First-principles data

Within r2SCAN-D4/SMD//B3LYP-D4, the oxidation of the Ge–H bond in the Ge cluster model GeH(GeH3)2-H by H2O2 in aqueous solution (3 further explicit waters, etchant at 1 mol/L, one-step oxidation) (remark: this method missed its lab check; B3LYP-D4 and ωB97M-V disagree, so the saddle may be misplaced; ωB97M-V's barriers for Ge and SiGe are far above those from measured etch rates) is found to have a ΔG‡ at 25 °C (maximum rise in G from the reactants or any prior minimum) of 85.6 kJ/mol and a log10 k (Eyring, per bond, k in s⁻¹, 25 °C, 1 M etchant) of -2.2.